Simulation summary

crystal  symmetry  functional  single-crystal elastic constant C44 [GPa]  isotropic Poisson ratio (VRH)  speed of sound (longitudinal, polycrystalline) [km/s]  polycrystalline shear wave velocity [km/s]  θD from the mean sound velocity [K]
Cr3N2  R-3c  SevenNet-0 (machine-learned potential)  69.66  0.382  6.969  3.046  488.6